Computed values

FeCoB in Ima2, +0.75% biaxial strain in the (001) plane
functional: GGA-PBEsol
longest Fe bond length in the first coordination shell: 2.657 Å
ε⊥ (normal to the (001) plane): -0.609 %

MnFe2 in Cmme
functional: GGA-PBEsol
longest Fe bond length in the first coordination shell: 2.427 Å